Simulation summary

Formula, Case, Functional, Remark, Result
bare molybdenum(110), "reaction Mo(PhEt)2 → C16H19Mo* + H* (by C-H scission; Mo(PhEt)2 = bis(ethylbenzene)molybdenum) at a full inhibitor layer of aniline (bound by aniline → C6H6N* + ½ H2; 2.6 per nm²), less one molecule per cell,, in-plane cell area 1.54 nm², pressure of the gas 10 Pa", transition-state theory on optB88-vdW//r2SCAN+rVV10, not checked against measurements; a spectator ligand has slipped on or left its metal; a structure isn't fully relaxed; with estimated vibrations, "log10 of the net rate per site in s⁻¹ at 150 °C, ignoring competing reactions 4.2; log10 of the net rate per site in s⁻¹ at 250 °C, ignoring competing reactions 4.1; log10 of the net rate per site in s⁻¹ at 350 °C, ignoring competing reactions 4.1"
amorphous SiO₂ with 4.1×10¹⁴ OH/cm², "reaction MoF6 → MoF5* + F* at a full inhibitor layer of ethanol (bound by EtOH + OH* → C2H5O* + H2O; 3.4 per nm²), less one molecule per cell,, in-plane cell area 1.45 nm², pressure of the gas 10 Pa", transition-state theory on HSE06-D3(BJ)//r2SCAN+rVV10, "not checked against measurements; a product has no bond to the surface, and might desorb; one patch of a glass that a learned potential made; the product can fall back, so it assumes a further step that takes 1 s; the slab has a lower form; with estimated vibrations", "log10 of the net rate per site in s⁻¹ at 250 °C, ignoring competing reactions -7.9; log10 of the net rate per site in s⁻¹ at 400 °C, ignoring competing reactions -7.7; log10 of the net rate per site in s⁻¹ at 550 °C, ignoring competing reactions -8.8"
bare ruthenium(0001), "reaction Hf(NMe2)4 → C8H23HfN4* + H* (by C-H scission; Hf(NMe2)4 = tetrakis(dimethylamido)hafnium) at a full inhibitor layer of isopropanol (bound by iPrOH → C3H7O* + ½ H2; 3.8 per nm²), less one molecule per cell,, in-plane cell area 1.57 nm², pressure of the gas 10 Pa", transition-state theory on optB88-vdW//r2SCAN+rVV10, "not checked against measurements; assumes that the H is carried off; no path to this product was searched; the inhibitors move aside, over an unknown barrier; with estimated vibrations", "log10 of the net rate per site in s⁻¹ at 150 °C, ignoring competing reactions 0.1; log10 of the net rate per site in s⁻¹ at 250 °C, ignoring competing reactions -1.2; log10 of the net rate per site in s⁻¹ at 350 °C, ignoring competing reactions -2.1"
"Cu₂O(100) with bridging OH at an areal density of 5.6/nm², standing in for copper's native oxide", "reaction AlMe3 → C3H8Al* + H* (by C-H scission; AlMe3 = trimethylaluminium), in-plane cell area 1.43 nm², pressure of the gas 10 Pa", transition-state theory on rev-vdW-DF2//r2SCAN+rVV10, "this method missed its lab check on sticking probabilities; a by-product's leaving isn't counted; a lower path may exist; the product can fall back, so it assumes a further step that takes 1 s; with estimated vibrations", "log10 of the net rate per site in s⁻¹ at 150 °C, ignoring competing reactions -5.6; log10 of the net rate per site in s⁻¹ at 250 °C, ignoring competing reactions -7.2; log10 of the net rate per site in s⁻¹ at 350 °C, ignoring competing reactions -8.3; log10 of the net rate per site in s⁻¹ at 450 °C, ignoring competing reactions -9.1"